{"compound": "Cu2Si", "space_group": "#189", "system": "neutral Si-site vacancy (V_Si) (site 1 of 2), 27-atom cell, Si-rich", "method": "LDA", "remark": "doubtful: it includes the strain energy of another functional's geometry", "energy of formation [eV]": 0.49}
{"compound": "ZnP2O4H4", "space_group": "#51", "system": "neutral P interstitial (P_i), 44-atom cell, from the pure elements", "method": "r2SCAN+D3(BJ)-ATM", "energy of formation [eV]": 1.52}